DFT results

A N_O center (next to 2 W) in orthorhombic WRuO5 in Amm2 (5% N doping) was studied in PBE, where its density of states within about 0.4 eV of the Fermi level equals 0.275 states/eV per atom.

Within PBE, tetragonal LaZn2CAs in P4mm (remark: doubtful) is found to have a density of states within about 0.4 eV of the Fermi level of 0.135 states/eV per atom.